Computed values

Crystal; Symmetry; Case; Method; Remark; Workfunction [eV]
HfTiNbN3(110) slab; I4mm, no. 107; 6.6 Å thick layer; DFT-PBE; -; 2.65
SrBi3; Pm-3m; (111) surface, 14.4 Å film; DFT-r2SCAN; -; 3.62
B2 IrAl; Pm-3m; (110) surface, 12.7 Å film; DFT-PBE; -; 5.01
AuLiGa(110) slab; F-43m, no. 216; 10.6 Å thick layer; RPBE+D3; -; 3.32
InBi; -; (100) film, around 10 angstroms thick, outermost bismuth swapped out for antimony; DFT-PBE; -; 4.06
PtNiAl3(11-20) slab; P3m1, no. 156; 4.1 Å thick layer; DFT-PBE; -; 4.71
HfNbO4(001) slab; I4_1/a, no. 88; 5.2 Å thick layer; WC; -; 3.69
CuMnAs; P4/nmm; (100) surface, 3.5 Å film; DFT-PBEsol; not the ground state; 4.32
Co2HfSi2(100) slab; I4/mmm, no. 139; 7.5 Å thick layer; optB86b-vdW; -; 4.75
ordered W0.6Mo0.4(100) slab; C2/m, no. 12; 13.0 Å thick layer; DFT-PBE; -; 4.34
KCoMnAs2(100) slab; I-4m2, no. 119; 7.6 Å thick layer; DFT (LDA); -; 3.98
PtPd5Si3; Amm2; (010) surface, 11.1 Å film; DFT-PBEsol; -; 4.78